When ordered HfSn0.5Si0.25Ge0.25O4 (Pmmm) is calculated with GGA-PBE, the formation energy is -2.58 eV/atom. When indium(II) telluride (R3m) is calculated with PBE+D3(BJ), the formation energy is -0.27 eV/atom. Experiment gives InTe (I4/mcm) a formation enthalpy of -17.2 kcal/mol, or -0.373 eV/atom (298 K).